Computed values

optB86b-vdW run on heterostructure of monolayer BN on polar monolayer CuInP2Se6, (√7×√7)R19° on (1×1), polar layer strained to fit, with BN on its Cu-bearing face and its dipole pointing toward that face (remark: not checked against measurements) finished: theoretical E_g = 0.78 eV